Simulation summary

1. Li<sub>3</sub>CuCl<sub>4</sub> (space group No. 160), (11-20) slab, 3.8 Å thick film: PBEsol+U (remark: doubtful: it includes the strain energy of another functional's geometry) surface energy 0.20 J/m²
2. Y<sub>3</sub>Pt<sub>2</sub>Ni (space group No. 123), (101) slab, 13.0 Å thick film: DFT (PBEsol) surface energy 1.52 J/m²
3. Cr3Al4 (space group I4/mmm), (100) surface, 7.5 Å film: AM05 (remark: doubtful: it includes the strain energy of another functional's geometry) surface energy 2.51 J/m²
4. Rb<sub>2</sub>PoBr<sub>6</sub> (space group No. 225), (111) slab, 6.2 Å thick film: hybrid DFT (HSE06) surface energy 0.04 J/m²
5. SrLa<sub>2</sub>Cu<sub>6</sub> (space group No. 191), (10-10) slab, 6.4 Å thick film: AM05 (remark: doubtful: it includes the strain energy of another functional's geometry) surface energy 1.39 J/m²
6. MnAl (space group No. 221), (110) slab, 10.3 Å thick film: mBEEF (remark: doubtful: it includes the strain energy of another functional's geometry) surface energy 1.43 J/m²
7. Nb5W4Mo (space group P4/mmm), (101) surface, 9.4 Å film: HISS (remark: doubtful: it includes the strain energy of another functional's geometry) surface energy 3.59 J/m²
8. Ga (space group No. 63), (010) slab, 4.0 Å thick film: DFT (PBEsol) surface energy 0.80 J/m² [lab value: Ga (Cmce): mean surface energy = 0.77 J/m² (293 K)]
9. PbSnTe<sub>2</sub> (space group No. 166), (11-20) slab, 6.7 Å thick film: DFT (r2SCAN) surface energy 0.46 J/m²
10. ordered W<sub>0.75</sub>Mo<sub>0.25</sub>N (space group No. 31), (010) slab, 11.4 Å thick film: hybrid DFT (HSE06) (remark: doubtful: it includes the strain energy of another functional's geometry) surface energy 1.75 J/m²
11. LaInAl (space group P-6m2), (11-20) surface, 7.1 Å film: AM05 (remark: doubtful: it includes the strain energy of another functional's geometry) surface energy 1.14 J/m²
12. WMo3C4 (space group Pmn21), (100) surface, 5.8 Å film: PET-OMAD-S (machine-learned potential) surface energy 3.65 J/m²